Calculations on substitutional gold on the hafnium site in HZO (space group Pc, monoclinic) (polar orthorhombic phase, Hf and Zr in alternate (001) planes, charge -2, spin 1/2, about C1 symmetry, nucleus: O with 2 Zr at 2.10 to 2.30 Å and 2 Hf at 2.15 to 2.23 Å, 4.46 Å from the atom with the most spin) with DD-PBE0 on HSE06 geometries yield a ¹⁷O isotropic hyperfine coupling constant of -3.71 MHz, an electron–nuclear dipolar coupling constant T for ¹⁷O (A∥ = A_iso + 2T) of -1.46 MHz, a ¹⁷O quadrupolar coupling constant CQ of -1.43 MHz and a Voronoi atomic spin population ρ of 0.009 electrons.
With DD-PBE0 on HSE06 geometries, we obtain for the lithium-sodium pair (Li(Zn)–Na(Zn)) in B4 zinc oxide (charge -1, spin 1/2, about C1 symmetry, nucleus: O with 4 Zn at 1.95 to 1.99 Å, 3.0 Å from the atom with the most spin) a ¹⁷O isotropic hyperfine coupling constant of -1.78 MHz, an electron–nuclear dipolar coupling constant T for ¹⁷O (A∥ = A_iso + 2T) of -4.80 MHz, a ¹⁷O quadrupolar coupling constant CQ of -0.44 MHz and a Voronoi atomic spin population ρ of 0.025 electrons.